Cu₂ZnSiS₄ (CZSiS) (#31) / r²SCAN+rVV10 / compression modulus 90 GPa
CuCe₃Si₂ (#62) / r²SCAN+rVV10 / compression modulus 55 GPa
Rh₂Ca₃P₂ (#57) / r2SCAN / compression modulus 81 GPa
Pd₇Se₄ (#18) / r2SCAN / compression modulus 120 GPa
NiSc₃Si₃ (#12) / r²SCAN+rVV10 / compression modulus 121 GPa
Sr8Y3Cu8GaNb4O32 (Imm2) / r2SCAN / compression modulus 139 GPa
In₆Cu₆Nd (#71) / r2SCAN / compression modulus 96 GPa
ordered CdSn₀.₅Ge₀.₅As₂ (#82) / r²SCAN+rVV10 / compression modulus 61 GPa
Cu₃PdCa₄ (#25) / LDA / compression modulus 50 GPa
Mn3Al9Si (P63/mmc) / r2SCAN / compression modulus 116 GPa
GaHg₂AgTe₄ (#121) / r2SCAN / compression modulus 43 GPa
ScBa₃N₃ (#176) / r2SCAN / compression modulus 37 GPa
YSi3 (I4/mmm) / r2SCAN / compression modulus 93 GPa
Zr₅Mg₃ (#25) / r2SCAN / compression modulus 68 GPa
KClF₄ (potassium tetrafluorochlorate(III)) (#140) / r²SCAN+rVV10 / compression modulus 28 GPa
Ga₃Sc₆O₂ (#139) / r²SCAN+rVV10 / compression modulus 96 GPa
Ga₄PbO₇ (#15) / r2SCAN / compression modulus 107 GPa
MgGeF₆ (magnesium hexafluorogermanate) (#148) / r2SCAN / compression modulus 31 GPa
PdBe₇Ag₁₆Ge₈S₃₂ (#5) / r2SCAN / compression modulus 68 GPa
CdP₂ (cadmium diphosphide) (#33) / r2SCAN / compression modulus 62 GPa
Ag₂SiP₂ (#122) / r2SCAN / compression modulus 94 GPa
AgLa₃N (#62) / r2SCAN / compression modulus 67 GPa
Ga2AlP3 (I-4m2) / r2SCAN / compression modulus 89 GPa
SnSc₃O (#127) / r2SCAN / compression modulus 103 GPa